Calculations on the point defect N_O in cassiterite (tin(IV) oxide) (charge +2, spin 1/2, about C1 symmetry, nucleus: Sn with 5 O at 2.02 to 2.06 Å and 1 N at 2.25 Å, 2.25 Å from the atom with the most spin) with DD-PBE0 on HSE06 geometries (remark: this charge is never the stable one; the isotropic part lacks core polarization) yield an isotropic ¹¹⁹Sn hyperfine coupling constant A_iso of 175 MHz and an anisotropic ¹¹⁹Sn hyperfine coupling constant b (A∥ = a + 2b) of 5.09 MHz.
Calculations on Cᵢ-Sn_Si in diamond cubic elemental silicon in Fd3̄m, cubic (charge -1, spin 1/2, about Cs symmetry, nucleus: Sn with 4 Si at 2.55 to 2.63 Å, part of the defect, 3.24 Å from the atom with the most spin) with PBEsol on HSE06 geometries (remark: probably depends on the cell's size; the isotropic part lacks core polarization) yield an isotropic ¹¹⁹Sn hyperfine coupling constant A_iso of -451 MHz and an anisotropic ¹¹⁹Sn hyperfine coupling constant b (A∥ = a + 2b) of 8.73 MHz.